First-principles data

HSE06+D3 run on GaCl2 (No. 52) finished: calculated bandgap energy = 4.8 eV